| Crystal | Symmetry | System | Functional | Remark | Log10 of the vacancies per host atom needed to trap half of the N (100 °C) | Log10 of the vacancies per host atom needed to trap half of the N (400 °C) | Log10 of the vacancies per host atom needed to trap half of the N (800 °C) |
|---|---|---|---|---|---|---|---|
| IrSi | Pnma | N trapped at a vacancy of Ir | r2SCAN+rVV10 on rescaled r2SCAN geometries | not checked against measurements | -24.2 | -13.6 | -8.7 |